Simulation summary

At the r²SCAN with HSE06 band edges level, Cd on the S site in CdBeS2 (space group Pna21, orthorhombic) (position 4a, x/a = 0.05, y/b = 0.6, z/c = 0.66) (remark: further charges may be stable) shows a (+2/+1) thermodynamic transition level above the valence band edge of 2.16 eV, a (+2/+1) thermodynamic transition level below the conduction band edge of 1.43 eV, a (+1/0) thermodynamic transition level above the valence band edge of 2.54 eV, a (+1/0) thermodynamic transition level below the conduction band edge of 1.05 eV, a (0/-1) thermodynamic transition level above the valence band edge of 3.19 eV and a (0/-1) thermodynamic transition level below the conduction band edge of 0.41 eV. According to HSE06, a Zr-on-Sc substitution in ScTaO4 (space group Pnc2, orthorhombic) (remark: further charges may be stable) has a (+1/0) thermodynamic transition level above the valence band edge of 4.93 eV and a (+1/0) thermodynamic transition level below the conduction band edge of 0.31 eV. At the r²SCAN with HSE06 band edges level, a Ti interstitial in La2Ti2O7 (space group P21, monoclinic) (remark: further charges may be stable) shows a number of unpaired electrons in the +4 charge state of 0.00, a number of unpaired electrons in the +3 charge state of 1 and a number of unpaired electrons in the +2 charge state of 0.00. At the r2SCAN level, the S-As pair (S(Ge)–As(Ge)) in alpha-Ge shows a pairing energy for (As(Ge)-S(Ge))^+1 formed from As(Ge)^+1 + S(Ge)^0 (positive if bound) of 0.95 eV. At the r²SCAN+rVV10 level, a (011) slab of ScPS4 (space group P-1, triclinic) (S termination above S and Sc, from the bulk band edges) shows a conduction band minimum below the vacuum level of 4.64 eV. According to r2SCAN, a (010) slab of B33 ZrAl (Zr termination above Al) has a γ_surf of 1.91 J/m^2. According to r²SCAN with HSE06 band edges, an O interstitial in A-type La2O3 has a (0/-2) thermodynamic transition level above the valence band edge of 2.10 eV and a (0/-2) thermodynamic transition level below the conduction band edge of 3.19 eV. At the r²SCAN+rVV10 with HSE06 band edges level, an Au-site vacancy in SrAu2SnSe4 (space group I222, orthorhombic) (under the most favorable growth conditions for the defect) shows an E_form at the VBM (q = 0) of 0.43 eV and an E_form at the VBM (q = -1) of 0.47 eV.